gas-phase dissociative electron attachment e⁻ + TaO(OMe)2 → Ta(OMe)2⁻ + O
functional: B2GP-PLYP-D3(BJ)//ωB97X-D3(BJ)
remark: not checked against measurements; a ground state's spin is unsure; spin-contaminated
E_th (thermochemical, 0 K): 7.57 eV

gaseous TiCl3(OAc)⁻, doublet, anion of: (acetato)trichlorotitanium
functional: ωB97X-D3(BJ)
highest Cl Hirshfeld spin population: 0.03
Hirshfeld spin population on the acetato ligand: 0.03

reaction Ti(N(CH3)2)2Cl2* → Ti(N(CH3)2)Cl2* + N(CH3)2* on Si-terminated C54-TiSi2(111)
functional: RPBE//rev-vdW-DF2
remark: this method puts whole depositions too far uphill
ΔE_rxn (species adsorbed separately): -0.15 eV

gas-phase reaction MgF2 → MgF + F
functional: r²SCAN-D4//PBE0-D3(BJ)
remark: not checked against measurements
ΔH_diss(298 K) of the bond: 566.7 kJ/mol

Rh (space group Fm-3m), interstitial O, in the lowest form on its migration path
functional: r²SCAN
remark: the same calculation in PBEsol missed its lab check
triply degenerate eigenvalue of the elastic dipole tensor (> 0 for dilatation of the crystal): 20.9 eV

reaction Ru(acac)2(CO)2* → Ru(acac)(CO)2* + acac* on Ru(0001) precovered with 1.3 acac per nm², 1.59 nm² cell, acac: acetylacetonate
functional: harmonic transition-state theory on r²SCAN+rVV10//rev-vdW-DF2
remark: the same calculation in rev-vdW-DF2 missed its lab check on clean surfaces' barriers; the barrier may be too high, as the path starts above the reactants' lowest state; any barrier to entering the layer is left out; the saddle is mainly another motion than the bond's breaking; may be too fast, as any rise to the separated fragments isn't counted
log10 γ (reaction probability per gas-phase collision with the surface, no blocking by the layer, 300 °C): 0.0

a (111) superlattice of perovskite SrTiO3 and CaHfO3, 1 and 1 cation planes in turn, stress-free, space group Pc, pseudocubic axes a ≤ b ≤ c
functional: LDA
remark: not checked against measurements; the cell is polar, so this may be a frozen ferroelectric's response; omits the quantum motion that keeps real SrTiO3 non-polar
ionic polarisation (point-charge model, formal valences): 2.8 μC/cm²

wurtzite AlN with 4.17% Sb on the cation sublattice, fully relaxed, single Al46Sb2N48 SQS
functional: r²SCAN
remark: the same calculation in r2SCAN+rVV10 missed its lab check
high-frequency relative permittivity ε_∞ perpendicular to c: 4.53
ε∞ (E ∥ c): 4.70

cubic Al (space group Fm-3m, No. 225), substitutional Ge (Ge_{Al})
functional: r²SCAN
remark: the same calculation in PBEsol missed its lab check
trace of the relaxation volume tensor: 1.8 Å3
slope of the defect formation energy versus biaxial strain in the (111) plane (tensile positive): -12 meV/%
dE_f/dε (uniaxial stress ∥ [100], tensile ε > 0): -4 meV/%

amorphous In-Ga-Zn oxide (In:Ga:Zn = 5:1:3), O atom (bonded to 3 In and 1 Zn; to 3 In without the defect; 3.73 Å from the defect) at an O vacancy holding one H (charge -1; as H on metal; the missing O was bonded to 3 In and 1 Zn; nearest metals In at 1.7 Å, Zn at 2.1 Å, In at 2.5 Å, In at 2.6 Å and In at 3.4 Å)
functional: r²SCAN
remark: such values missed their lab check; a learned potential made the glass; it may ionize in a larger cell; metals trap two of the electrons, and in HSE06 such forms are almost never as stable as charge +1
nuclear quadrupole coupling constant C_Q of ¹⁷O: 2.34 MHz
electric-field-gradient (EFG) asymmetry η: 0.74

Pca2₁ HfO2 with 6.25% Y on cation sites, compensated by vacancies on 1.56% of O sites, (111)-oriented film at +3% biaxial strain, single Hf30Y2O63 special quasirandom structure
functional: LDA
remark: not checked against measurements
cell length a: 5.251 Å
b lattice parameter: 5.059 Å
c-axis length: 5.073 Å

amorphous HfO2 film on amorphous SiO2, Si atom (bonded to 4 O at 1.58 to 1.71 Å; 2.3 Å from the defect's centre; 0.9 Å into the amorphous SiO2 from the interface) at interstitial H (charge +1; 1.7 Å into the amorphous SiO2 from the interface) in a stack
functional: HSE06 ΔSCF
remark: atoms' shifts narrowly missed their lab check; one small model of the interface; the frozen core made Si's shifts 12% too large in test molecules
Si 2p XPS peak shift toward higher binding energy from the average position inside the amorphous SiO2 before the defect is introduced: 0.01 eV

monoclinic HfO2 (space group P21/c), La on Hf's site, charge +1, spin 1, about C1 symmetry, nucleus: La with 7 O at 2.31 to 2.42 Å, part of the defect, 2.34 Å from the atom with the most spin
functional: r²SCAN on HSE06 geometries
remark: a lower, rearranged state exists
site spin magnetisation (Voronoi-cell integration): 0.041 electrons

pristine anatase TiO2(101), ordered monolayer of the carboxylic acid C19H38O2 (R-COOH → RCOO* + H*, R = octadecyl, H* on a surface anion), grafting density 2.58 molecules/nm², 1 per simulation cell
functional: optB88-vdW on rev-vdW-DF2 geometries
remark: this kind of calculation missed its lab check; such changes were mostly too negative
work function change upon coating (vacuum level shift, no band bending): -1.07 eV

beta-Si3N4 (space group P63/m), As on Si's site, charge -2, spin 1/2, about C1 symmetry, nucleus: As with 2 N at 1.88 to 1.91 Å, part of the defect and with the most spin
functional: HSE
remark: this charge is never the stable one; the isotropic part lacks core polarization; in a test radical the isotropic part was over 25% off the all-electron value
isotropic hyperfine coupling to arsenic-75: 126 MHz
axial hyperfine interaction parameter b for ⁷⁵As (where A∥ = a + 2b): 248 MHz

α-AlF3 (01-12) surface with one additional AlF3 unit on it, reaction Al* + 3 F* + 3 Ga(NMe2)3(g) → Al(NMe2)3(g) + 3 GaF(NMe2)2(g) at the added Al atom (originally bonded to 5 F), surface area of 1.92 nm² per cell
functional: RPBE//r²SCAN+rVV10
remark: r2SCAN+rVV10 missed its lab check on which materials etch
overall ΔE per removed atom: 2.47 eV